Formula	Symmetry	Case	Method	Remark	Substitutional energy [eV]
LaAg2	Imma, orthorhombic	magnesium on the silver site, 1 in 16	r²SCAN	-	0.26
C15 HfZn2	-	manganese on the hafnium site, 1 in 8	revPBE	doubtful: it includes the strain energy of another functional's geometry	1.06
AgGaTe2	I-42d	Ti substituting for Ga, 1 in 8	r²SCAN	-	-0.30
WMo3Se3Te5	P3m1, trigonal	arsenic on the tellurium site (site 1 of 5), 1 in 15	LDA	doubtful: it includes the strain energy of another functional's geometry	0.69
Hf2Se3Te	P3m1, trigonal	chlorine on the selenium site (site 1 of 3), 1 in 12	r²SCAN	doubtful: it includes the strain energy of another functional's geometry	-0.60
rock-salt caesium chloride	Fm-3m, cubic	rubidium on the cesium site, 1 in 16	LDA	-	0.18
La3CuGeSe7	P63, hexagonal	antimony on the selenium site (site 1 of 3), 1 in 14	GGA-PBEsol	-	2.53
Mg2SnCdSe4	P4/mmm, tetragonal	indium on the cadmium site, 1 in 4	GGA-PBEsol	-	0.21
FeNi4	C2/m	Co substituting for Ni, 1 in 24	PET-OMat-S (machine-learned potential)	-	0.11
LaB4C2	Amm2, orthorhombic	hafnium on the lanthanum site, 1 in 4	TPSS	doubtful: it includes the strain energy of another functional's geometry	2.62
CdZn3S3Te	P3m1, trigonal	selenium on the tellurium site, 1 in 4	r²SCAN	-	-0.83
TiTaAl2	Pmmm, orthorhombic	niobium on the tantalum site, 1 in 8	PET-MAD-S 1.6 (machine-learned potential)	-	-0.11
In2Al3As5	Cm	Se substituting for As (site 2 of 3), 1 in 15	rev-vdW-DF2	doubtful	0.24
Li4Rh2HgSi	R3m, rhombohedral	germanium on the silicon site, 1 in 4	PET-MAD-S 1.6 (machine-learned potential)	-	0.17
α-yttrium trialuminide	-	gallium on the aluminum site, 1 in 18	MACE-MPA-0 (machine-learned potential)	-	-0.12
BeCd3Zn2S6	P3m1	Ag substituting for Cd (site 1 of 3), 1 in 9	PET-OMat-S (machine-learned potential)	-	1.40